Simulation summary

We ran DFT-PBEsol on Mg2Pt5Cu (I4/mmm) and found that its formation energy is -0.55 eV/atom. When MgCdZn2S4 (Cm) is calculated with PBEsol+D3(BJ) (remark: doubtful: it includes the strain energy of another functional's geometry), the formation energy is -0.96 eV/atom. We ran r²SCAN+rVV10+SOC on SnGe3Pb6 (I-4m2) and found that its formation energy is 0.24 eV/atom. When BaLaNi2Bi2 (P-3m1) is calculated with WC (remark: doubtful: it includes the strain energy of another functional's geometry), the formation energy is -0.56 eV/atom.